| Formula | Space group | Functional | Computed smallest direct band-gap energy Eg,dir [eV] | Computed band gap including spin-orbit coupling [eV] |
|---|---|---|---|---|
| Cs2LiYF6 | Fm-3m | HSE06 | 9.65 | 9.57 |